Q: What does DFT (r2SCAN) give for tetragonal Sn2La4O (I4/mmm)?
A: The bulk modulus K is 62 GPa.

Q: What does r²SCAN+rVV10 give for orthorhombic Bi4Pd4Ba3 (Immm)?
A: The CIE 1976 lightness is 69, the redness (a*) is 6, the CIE b* is 4 and the CIELAB chroma is 7.

Task: estimate the r²SCAN shifted to the HSE06 gap result for trigonal IrNaKF6 (P312).
Answer: long-wavelength refractive index 1.48, ε∞ 2.18, index of refraction n for 589 nm light 1.51, long-wavelength birefringence 0.023, birefringence at a wavelength of 589 nm 0.047 and absorption threshold for vertical transitions at α = 1 μm⁻¹ 2.25 eV

Task: estimate the DFT (r2SCAN) result for hexagonal Al3PtSc3Si2 (P-62m).
Answer: D(EF) 0.41 per eV per atom

Task: estimate the DFT (r2SCAN) result for cubic ZnAu2Zr (Fm-3m).
Answer: dip position in the reflection spectrum 580 nm and reflectivity at the dip wavelength 44 %

Task: estimate the DFT (r2SCAN) result for orthorhombic SnGaPd (Pnma).
Answer: ρλ product along the least favorable axis 18.1 ×10⁻¹⁶ Ω m²

Q: What does r²SCAN+rVV10 give for rhombohedral SnZrSe2 (R-3m)?
A: The CIE 1976 lightness is 76, the redness (a*) is -5, the CIE b* is 6 and the CIELAB chroma is 8.

Q: What does r²SCAN+U+rVV10 give for tolbachite (CuCl2)?
A: The average net Bader charge per Cu atom is 1.01 e and the average net Bader charge per Cl atom is -0.50 e.